Calculated properties

Crystal & Space group & Theory & Principal refractive index at 589 nm (axis inclined 27° to c) & Refractive index at 589 nm for light polarized along b & Refractive index at 589 nm for light polarized at 23° to a \\
\hline
MoTl$_2$Cl$_2$F$_4$ & C2/m & r²SCAN+U shifted to the HSE06 gap & 1.92 & 1.96 & 2.01 \\